First-principles data

According to HSE, Ni2YSb2 (100) (P4/nmm) (6.5-Å-thick slab) (remark: doubtful: it includes the strain energy of another functional's geometry) has a surface energy γ of 0.9 J m⁻².
According to v2-sregTM, the (010) surface of TiAl5 (C2/m) (12.8 Å film) has a DOS within ~0.2 eV of EF of 0.558 states/eV per atom.
At the HSE level, a neutral Xe interstitial (Xe_i) in orthorhombic PbBaO3 (30 atoms per supercell) (remark: doubtful) shows a calculated widest band gap in the vicinity of the Fermi level of 0.530 eV.
At the HISS level, ordered In0.4Al0.6N (100) (C2) (3.6-Å-thick slab) shows a calculated minimum direct band gap of 1.143 eV.
According to r2SCAN+D3(BJ), an atomically thin sheet of RhInF6 (C2/m) (thickness of 2 layers) has a cleavage energy Ecl of 0.3 J m⁻².
At the GGA-PBEsol level, CuPdO2 (R-3m) shows a DOS within ~0.4 eV of EF of 0.772 states/eV per atom.
At the HSEsol level, Pt5Ge (C2/m) shows a DOS within ~0.4 eV of EF of 0.533 states/eV per atom.
According to optPBE-vdW, a neutral H interstitial in TaNb7N5 (Amm2) (26-atom cell) has a DOS within ~0.4 eV of EF of 0.542 states/eV per atom.
At the r2SCAN+SOC level, the (010) surface of Pd3Au4 (Immm) (5.9 Å film) (remark: doubtful: it includes the strain energy of another functional's geometry) shows a surface energy γ of 1.5 J m⁻².
At the HSE level, the (100) surface of CdSbP (C2) (8.8 Å film) shows a calculated E_gap of 1.2 eV.
At the HSE level, a Bi atom occupying a Se lattice site (BiSe) (site 1 of 3) in a sheet of PtHf2S3Se3 (sublattice concentration 1/9) (remark: doubtful) shows a net magnetic moment of the simulation cell (spin only) of 0.000 Bohr magnetons and a maximum spin magnetic moment on a single atom of 0.000 Bohr magnetons.
According to rVV10, an As atom occupying a Se lattice site (AsSe) (site 2 of 2) in W3Se2Te4 (P3m1) (sublattice concentration 1/8) has a substitutional energy of 1.2 eV.
At the BEEF-vdW level, Zn3CuHf4 (110) (P4/mmm) (11.4-Å-thick slab) (remark: doubtful: it includes the strain energy of another functional's geometry) shows a surface energy γ of 1.8 J m⁻².
According to HSE, a Cl atom occupying a N lattice site (ClN) (3-fold site) in Hf3BaN4 (P63/mmc) (sublattice concentration 1/24) (remark: doubtful: it includes the strain energy of another functional's geometry) has a substitutional energy of 2.0 eV.
According to r2SCAN+D3(BJ), ordered Hf0.5Zr0.5Sn3S8 (Cm) has a ΔHf of -0.9 eV atom⁻¹.
According to GGA-PBEsol, Cu7Co (010) (P21/m) (3.7-Å-thick slab) (remark: doubtful: the result may have an error that comes from the set-up or the analysis) has a maximum spin magnetic moment on a single atom of 1.775 Bohr magnetons.
At the mBEEF level, a Pt atom occupying an Ir lattice site (PtIr) in IrFe3 (P4/mmm) (sublattice concentration 1/8) (remark: doubtful: it includes the strain energy of another functional's geometry) shows a substitutional energy of -0.3 eV.
According to HSE, an Ag atom occupying a Mg lattice site (AgMg) in In3MgCa4 (R-3m) (sublattice concentration 1/4) has a DOS within ~0.4 eV of EF of 0.416 states/eV per atom.
According to HSE, Al5In2P2As5 (R3m) has a calculated widest band gap in the vicinity of the Fermi level of 1.551 eV and a calculated HOMO-LUMO gap of 1.551 eV.
According to GGA-PBEsol, the (110) surface of PtAg2Cu3 (Pmmm) (4.4 Å film) has a WF of 5.0 eV.
According to PET-OMAD-S (machine-learned potential), a neutral W antisite on the Mo site (WMo) in MoW2Ge2Si4 (I4mm) (relative to the pure elements, supercell of 36 atoms) has a defect formation enthalpy ΔHf of 0.5 eV.
At the GGA-PBEsol level, ordered Mg0.5Zn0.5GaAlO4 (Imm2) shows a Zn–neighbour distance averaged over the 4 closest atoms of 1.965 Å.
According to GGA-PBEsol, an atomically thin sheet of As2O3 has a CBM depth below vacuum of 2.4 eV.
According to DD-r2SCANH, V substituting for As (site 3 of 4) in AsS2 (P21) (1 in 8) has a calculated widest band gap in the vicinity of the Fermi level of 1.536 eV, a calculated HOMO-LUMO gap of 1.536 eV, a net magnetic moment of the simulation cell (spin only) of 2 Bohr magnetons and a maximum spin magnetic moment on a single atom of 1.931 Bohr magnetons.
According to GGA-PBEsol, Al3PtTi2 (P63/mmc) has a DOS within ~0.4 eV of EF of 0.956 states/eV per atom, a spin polarization ratio near the Fermi energy of -2.30 %, a modulus of rigidity (Hill average) of 91.50 GPa, a polycrystalline Young's modulus (Hill) of 227.0 GPa, an elastic tensor component C11 of 257.9 GPa and an elastic tensor component C12 of 69.91 GPa.
At the GGA-PBEsol level, Pd9TaSb2 (P4/mmm) shows a ΔHf of -0.4 eV atom⁻¹.
At the LDA level, Ir4Fe5 (I4/mmm) (remark: not the ground state) shows a DOS within ~0.4 eV of EF of 1.490 states/eV per atom, a spin polarization ratio near the Fermi energy of -2.14 % and a maximum spin magnetic moment on a single atom of 2.064 Bohr magnetons.
At the r²SCAN level, ZnPd3Sr2Si4 (P-4m2) shows a ΔHf of -0.6 eV atom⁻¹.
According to r²SCAN, Ca substituting for In in InS (Pnnm) (1 in 16) has a substitutional energy of -1.3 eV.
According to PET-MAD-S 1.6 (machine-learned potential), Cs2SiH6 (110) (Fm-3m) (8.9-Å-thick slab) has a surface energy γ of 0.2 J m⁻².
According to HISS+SOC, ordered Mg0.5Cd0.5Se (010) (Cm) (8.5-Å-thick slab) has a calculated E_gap of 3.2 eV.
According to OFR2, InGa4P5 (I-4m2) (remark: doubtful: it includes the strain energy of another functional's geometry) has a ΔHf of -0.4 eV atom⁻¹.